First-principles data

[r2SCAN] LaRhTl (P6̄2m, hexagonal): CIE 1976 lightness = 78, a* value = -1, colour coordinate b* = 0.00, chroma C* = 1
[r2SCAN] LaNi4Al (P-6m2): CIE 1976 lightness = 81, a* value = 1, colour coordinate b* = 7, chroma C* = 7